C_i near the SiO2/4H-SiC(1-100) interface (3.9 Å into the 4H-SiC from interface 1, bonded to 1 C + 2 Si at charge +2, bonded to 1 C + 3 Si at charge -2) was studied in hybrid DFT (HSE06) (remark: one site in one model; shallow levels aren't counted), where its stable charge state q at EF = EV (4H-SiC) equals 2 e and its most stable charge state when EF lies at the CBM of 4H-SiC equals -2 e.